First-principles data

We ran DFT (r2SCAN) on ordered LaAg2Ga1.5Al0.5 (P-4m2) and found that its mean Bader charge (La) is 1.56 e, its mean Bader charge (Ag) is -0.92 e, its mean Bader charge (Ga) is -0.14 e and its mean Bader charge (Al) is 1.00 e.

When palladium bismuth antimonide (Pd2BiSb) (Pbcm) is calculated with DFT (r2SCAN), the mean Bader charge (Pd) is -0.42 e, the mean Bader charge (Bi) is 0.42 e and the mean Bader charge (Sb) is 0.42 e.

We ran DFT (r2SCAN) on palladium antimonide (Pd5Sb2) (P63cm) and found that its mean Bader charge (Pd) is -0.23 e and its mean Bader charge (Sb) is 0.58 e.

We ran DFT (r2SCAN) on InAl2CrSe6 (C2/c) and found that its mean Bader charge (In) is 1.29 e, its mean Bader charge (Al) is 2.23 e, its mean Bader charge (Cr) is 1.30 e and its mean Bader charge (Se) is -1.18 e.

We ran DFT (r2SCAN) on the Ca-Cu-In compound CaCu6In6 (Immm) and found that its mean Bader charge (Ca) is 1.31 e, its mean Bader charge (Cu) is -0.26 e and its mean Bader charge (In) is 0.04 e.

We ran DFT (r2SCAN) on Sc2ZrPtO (P4/mmm) and found that its mean Bader charge (Sc) is 1.52 e, its mean Bader charge (Zr) is 1.49 e, its mean Bader charge (Pt) is -2.97 e and its mean Bader charge (O) is -1.57 e.

When the Ba-Au-Zn-In compound Ba2Au3Zn4In (P-4m2) is calculated with DFT (r2SCAN), the mean Bader charge (Ba) is 1.30 e, the mean Bader charge (Au) is -1.03 e, the mean Bader charge (Zn) is 0.13 e and the mean Bader charge (In) is -0.06 e.

When the W-Co-Pt compound W2CoPt (I4/mmm) is calculated with DFT (r2SCAN), the mean Bader charge (W) is 0.63 e, the mean Bader charge (Co) is -0.02 e and the mean Bader charge (Pt) is -1.23 e.

When sodium thallium rhodium oxide (Na4TlRh3O8) (R-3m) is calculated with DFT (r2SCAN), the mean Bader charge (Na) is 0.87 e, the mean Bader charge (Tl) is 1.45 e, the mean Bader charge (Rh) is 1.28 e and the mean Bader charge (O) is -1.10 e.

When LuCuW2O8 (P2/c) is calculated with DFT (r2SCAN), the mean Bader charge (Lu) is 2.30 e, the mean Bader charge (Cu) is 0.96 e, the mean Bader charge (W) is 3.05 e and the mean Bader charge (O) is -1.17 e.

We ran DFT (r2SCAN) on NaMnSeS (Pmmn) and found that its mean Bader charge (Na) is 0.85 e, its mean Bader charge (Mn) is 1.29 e, its mean Bader charge (Se) is -1.05 e and its mean Bader charge (S) is -1.09 e.

When C12H9NO4 (P-1) is calculated with r²SCAN+rVV10, the mean Bader charge (C) is 0.43 e, the mean Bader charge (H) is 0.10 e, the mean Bader charge (O) is -1.19 e and the mean Bader charge (N) is -1.29 e.

When CH3LaO7S (P43) is calculated with r²SCAN+rVV10, the mean Bader charge (La) is 2.36 e, the mean Bader charge (H) is 0.46 e, the mean Bader charge (C) is 1.69 e, the mean Bader charge (S) is 4.11 e and the mean Bader charge (O) is -1.36 e.

When magnesium indium aluminum sulfide (MgInAlS4) (Imma) is calculated with DFT (r2SCAN), the mean Bader charge (Mg) is 1.70 e, the mean Bader charge (In) is 1.48 e, the mean Bader charge (Al) is 2.34 e and the mean Bader charge (S) is -1.38 e.

When fluorite-type AuGa2 is calculated with DFT (r2SCAN), the mean Bader charge (Au) is -1.14 e and the mean Bader charge (Ga) is 0.57 e.

We ran DFT (r2SCAN) on the Sc-Mg-Zr compound Sc2MgZr2 (P-3m1) and found that its mean Bader charge (Sc) is 0.82 e, its mean Bader charge (Mg) is -0.56 e and its mean Bader charge (Zr) is -0.51 e.

When the Ba-Pd-Au compound Ba6Pd3Au (P21/m) is calculated with DFT (r2SCAN), the mean Bader charge (Ba) is 1.06 e, the mean Bader charge (Pd) is -1.63 e and the mean Bader charge (Au) is -1.47 e.

We ran DFT (r2SCAN) on the Sr-Zn-In-Ga compound Sr2Zn3In4Ga (P-4m2) and found that its mean Bader charge (Sr) is 1.38 e, its mean Bader charge (Zn) is -0.36 e, its mean Bader charge (In) is -0.34 e and its mean Bader charge (Ga) is -0.33 e.

When niobium cobalt silicide (Nb2CoSi2) (Immm) is calculated with DFT (r2SCAN), the mean Bader charge (Nb) is 1.06 e, the mean Bader charge (Co) is -0.88 e and the mean Bader charge (Si) is -0.62 e.

We ran DFT (r2SCAN) on La3Ga3Ge (Imm2) and found that its mean Bader charge (La) is 1.30 e, its mean Bader charge (Ga) is -0.93 e and its mean Bader charge (Ge) is -1.13 e.

We ran DFT (r2SCAN) on Ni2Pt (C2/m) and found that its mean Bader charge (Ni) is 0.27 e and its mean Bader charge (Pt) is -0.53 e.

When the Ca-Rh compound CaRh2 (P63/mmc) is calculated with DFT (r2SCAN), the mean Bader charge (Ca) is 1.33 e and the mean Bader charge (Rh) is -0.67 e.

When calcium niobium fluoride (CaNb2F12) (C2) is calculated with r²SCAN+rVV10, the mean Bader charge (Ca) is 1.72 e, the mean Bader charge (Nb) is 3.16 e and the mean Bader charge (F) is -0.67 e.

When BaCo2SbF8 (P-1) is calculated with r²SCAN+U, the mean Bader charge (Ba) is 1.74 e, the mean Bader charge (Co) is 1.22 e, the mean Bader charge (Sb) is 2.23 e and the mean Bader charge (F) is -0.80 e.

When TlGaZrCl6 (P-31c) is calculated with r²SCAN+rVV10, the mean Bader charge (Tl) is 0.80 e, the mean Bader charge (Ga) is 0.80 e, the mean Bader charge (Zr) is 2.43 e and the mean Bader charge (Cl) is -0.67 e.

We ran r²SCAN+rVV10 on Rb3Ce3GeS8 (R-3m) and found that its mean Bader charge (Rb) is 0.82 e, its mean Bader charge (Ce) is 1.95 e, its mean Bader charge (Ge) is 0.93 e and its mean Bader charge (S) is -1.15 e.

When potassium strontium neptunium oxide (K4SrNp3O12) (Im-3m) is calculated with r²SCAN+U, the mean Bader charge (K) is 0.87 e, the mean Bader charge (Sr) is 1.64 e, the mean Bader charge (Np) is 2.83 e and the mean Bader charge (O) is -1.13 e.

When Nb2SeSBr2 (Imm2) is calculated with DFT (r2SCAN), the mean Bader charge (Nb) is 1.45 e, the mean Bader charge (Se) is -0.76 e, the mean Bader charge (S) is -0.92 e and the mean Bader charge (Br) is -0.61 e.

When titanium niobium oxide (TiNbO4) (I41md) is calculated with r²SCAN+U, the mean Bader charge (Ti) is 2.12 e, the mean Bader charge (Nb) is 2.89 e and the mean Bader charge (O) is -1.25 e.

We ran DFT (r2SCAN) on the Sr-Pd-Ag compound Sr2PdAg2 (C2/m) and found that its mean Bader charge (Sr) is 1.35 e, its mean Bader charge (Pd) is -1.01 e and its mean Bader charge (Ag) is -0.84 e.

When the La-Rh-Pt compound La4RhPt (C2/c) is calculated with DFT (r2SCAN), the mean Bader charge (La) is 1.04 e, the mean Bader charge (Rh) is -2.01 e and the mean Bader charge (Pt) is -2.17 e.

When Zr4CSb2As (P-3m1) is calculated with DFT (r2SCAN), the mean Bader charge (Zr) is 1.60 e, the mean Bader charge (C) is -2.18 e, the mean Bader charge (Sb) is -1.26 e and the mean Bader charge (As) is -1.72 e.